DFT results

## K2VI5Br [I4mm]
SevenNet-0 (machine-learned potential) results
remark: doubtful: it relaxed to a cell whose proportions differ from the given one's by over 8%
formation energy from the elements: -1.1 eV atom⁻¹

## Ba2SnGeO6 [P4/mmm]
MACE-MPA-0 (machine-learned potential) results
formation energy from the elements: -2.3 eV atom⁻¹